Simulation summary

AlGaIn2Se4 (P3m1) by a fit to the RPA's screening (on r2SCAN's bands) → screening parameter μ 1.16 Å⁻¹
Ge3SiO8 (Cmmm) by r2SCAN+rVV10 → volume per atom 8.9 Å3/atom
BeSiAs2 (P-4m2) by r2SCAN → r2SCAN high-frequency relative permittivity 9.83
hafnium monoboride (I41/amd) by r2SCAN → volume per atom 12.9 Å3/atom
SnIn2ZnN4 (Pmn21) by r2SCAN → ΔEf -0.09 eV/atom
Y3CaO2N2 (R-3m) by r2SCAN → incompressibility 149 GPa
LaGe3Sb3Se9S3 (R3c) by r2SCAN → ΔEf -0.56 eV/atom
Mo5WTa6N8 (Pmm2) by r2SCAN → calculated bandgap energy 0.00 eV
RuZr5Sb3 (P63/mcm) by r2SCAN → volume per atom 21.3 Å3/atom
inverse spinel magnesium orthostannate (Imma) by DD-RSH-CAM with spin-orbit coupling → calculated DD-RSH-CAM minimum direct gap minus fundamental gap 0.00 eV
AlMg2LiO4 (Cmmm) by r2SCAN+rVV10 → crystallographic density Dx 3.52 g/cm3, energy above the convex hull of competing phases 12 meV per atom, crystal binding energy relative to isolated atoms 5.56 eV/atom
disilicon carbide (P42/ncm), temperature: 300 by Boltzmann equation in r2SCAN → average lattice thermal conductivity at room temperature from the Boltzmann transport equation with r2SCAN 167.94 W/(m K), 300 K lattice thermal conductivity (LTC) in the lowest-κ direction from r2SCAN Boltzmann transport calculations 142.66 W/(m K), ratio of largest to smallest principal lattice thermal conductivity at room temperature from the phonon Boltzmann equation at the r²SCAN level 1.27, mean relative phonon linewidth at room temperature (BTE, r2SCAN) 0.24 %, off-diagonal share of the lattice thermal conductivity at room temperature from r2SCAN Boltzmann transport 0.12 %
Sb2O3Cl3 (R32) by r2SCAN+rVV10 → modulus of rigidity 24 GPa, Young's modulus (Y) 62 GPa
FeLaC2 (Amm2) by r2SCAN → modulus of rigidity 82 GPa, Young's modulus (Y) 203 GPa
SnAgPdMg2Sb (Pmm2) by r2SCAN+rVV10 → ΔEf -0.41 eV/atom
Al2Zn2CaGe2 (P-3m1) by PBEsol → magnetic moment 0.00 μB per atom
Ga2GeTe4 (I4) by an independent-particle absorption spectrum (r2SCAN+rVV10, shifted to HSE06's gap) (remark: by direct transitions alone, 0.57 eV above the indirect gap) → optical absorption edge taken at α = 1 μm⁻¹ 1.57 eV
MgZnNBr (Pna21) by r2SCAN → crystallographic density Dx 3.98 g/cm3, energy above the convex hull of competing phases 30 meV per atom, crystal binding energy relative to isolated atoms 3.20 eV/atom
Mn2CoGeTe2 (P63/mmc) by r2SCAN → volume per atom 21.1 Å3/atom
HfGeTe4 (Cmc21), temperature: 300 by Boltzmann equation in the hybrid HSE06+D3 → orientationally averaged κph at room temperature from the BTE with HSE06 force constants 3.78 W/(m K), lattice thermal conductivity along the least conductive direction at room temperature (BTE, HSE06) 1.70 W/(m K), ratio of maximum to minimum directional lattice thermal conductivity at room temperature from the Boltzmann transport equation with HSE06 3.87, mean relative phonon linewidth at room temperature (BTE, HSE06) 0.83 %, fractional contribution of the wave-like channel to κph at room temperature (BTE, HSE06 force constants) 1.30 %
ReBO4 (I41/amd) by r2SCAN → volume per atom 8.8 Å3/atom
indium vanadate-III by r2SCAN+rVV10 → crystallographic density Dx 4.77 g/cm3, energy above the convex hull of competing phases -55 meV per atom, crystal binding energy relative to isolated atoms 5.48 eV/atom; vs measured: InVO4 (phase not stated): density 4.61 g/cm³ (crystalline phase)
V3LaO9 (P21/m) by HSE06, with r2SCAN's spin-orbit correction → calculated energy gap of the photodiode's absorbing layer 4.20 eV
K5OCl (C2/c) by r2SCAN+rVV10 → crystallographic density Dx 1.52 g/cm3, energy above the convex hull of competing phases 71 meV per atom, crystal binding energy relative to isolated atoms 2.36 eV/atom, N(EF) 0.30 per eV per atom
Sc2SeS (R3m) by r2SCAN → crystallographic density Dx 4.39 g/cm3, energy above the convex hull of competing phases 39 meV per atom, crystal binding energy relative to isolated atoms 5.36 eV/atom, N(EF) 0.14 per eV per atom
V2BeB5 (Cm) by r2SCAN → calculated bandgap energy 0.00 eV
Cd4Sb3As (Pc) by r2SCAN+rVV10 → ΔEf -0.09 eV/atom
Mg5Ge4Te9 (P-3m1) by HSEsol → calculated minimum vertical gap between the valence and conduction bands 1.17 eV, calculated band gap with SOC 0.51 eV, crystallographic density Dx 5.57 g/cm3, energy above the convex hull of competing phases 58 meV per atom
Al9Fe3Sr2 (Cmcm), gap: HSE06, wavelength: 365, period: 100, width: 30, height: 150 by r2SCAN, with independent particles → real part of the film's complex refractive index at 365 nm 2.54, optical constant k of the film at 365 nm 3.11
Ti8Ga2GeO21 (Imm2) by B3LYP (remark: without LO-TO splitting) → highest-frequency Γ mode without LO–TO splitting 817 1/cm
PtTe4 (C2/m) by r2SCAN+rVV10 → crystallographic density Dx 8.80 g/cm3, energy above the convex hull of competing phases 94 meV per atom, crystal binding energy relative to isolated atoms 3.39 eV/atom, N(EF) 0.53 per eV per atom
InSb2S4Cl (C2/m) by r2SCAN+rVV10 (remark: without LO-TO splitting) → highest-frequency Γ mode without LO–TO splitting 343 1/cm